DFT results

1. Eu2NiH6 (#139): r²SCAN Ni quadrupolar coupling constant CQ (absolute value) 5.46 MHz, frequency of the uppermost Ni NQR line 2.73 MHz
2. AgSiF6 (#2): r²SCAN hole effective mass mh* at 13° from the b* axis 3.4 m0, mh* (20° from a) 8.0 m0, mh at 24° to [001] 12 m0